Simulation summary

Calculations on BaPtZn intermetallic in P6₃/mmc, No. 194 with PET-MAD-S 1.6 (machine-learned potential) yield a formation enthalpy of -0.8 eV per atom. With r2SCAN-L, we obtain for LiCd2GaSeS3 in Cm a formation enthalpy of -0.9 eV per atom.